We ran PBEsol on rescaled r²SCAN geometries on an unsupported nanowire of diameter 0.45 nm with its axis along [110], made of OsAl (space group Pm-3m, No. 221) (5 atoms per repeat, as Al3Os2, 300 K, current along the wire) (remark: not checked against measurements; partly reconstructed from the ideal cut) and found that its ballistic conductance G<sub>b</sub> is 2.85 G₀, its ballistic conductance normalised to cross-sectional area is 1.39 ×10¹⁵ S/m², its ballistic conductance per area normalized to the bulk value is 1.02, its fraction of bulk conductivity at the same constant scattering time is 0.736 and its relative contribution of the majority spin channel to the total ballistic conductance is 49 %.
We ran PBEsol on rescaled r²SCAN geometries on an unsupported nanowire of diameter 0.44 nm with its axis along [111], made of osmium monosilicide (space group Pm-3m, No. 221) (6 atoms per repeat, as Os3Si3, 300 K, current along the wire) (remark: not checked against measurements) and found that its ballistic conductance G<sub>b</sub> with E<sub>F</sub> shifted by -0.2 eV is 3.93 G₀, its ballistic conductance G<sub>b</sub> with E<sub>F</sub> shifted by -0.1 eV is 3.92 G₀, its ballistic conductance G<sub>b</sub> with E<sub>F</sub> shifted by +0.1 eV is 2.60 G₀ and its ballistic conductance G<sub>b</sub> with E<sub>F</sub> shifted by +0.2 eV is 3.22 G₀.